First-principles data

Task: estimate the HSE06@PBE result for the (110) surface of thortveitite-type In2Ge2O7 in C2/m (15.9 Å film).
Answer: ionization potential 8.79 eV

Task: estimate the DFT (PBEsol) result for the (11-20) surface of GaInPSb in R3m (6.4 Å film).
Answer: EA 4.66 eV

Task: estimate the DFT (r2SCAN) result for silver.
Answer: density of states within about 0.2 eV of the Fermi energy 0.258 states/eV per atom and Fermi velocity averaged over the Fermi surface 14.71 10⁵ m/s

Task: estimate the RPBE result for ZnTlGaO4 in R3m.
Answer: theoretical largest gap near EF 0.284 eV and theoretical energy of the lowest unoccupied state relative to the highest occupied state 0.284 eV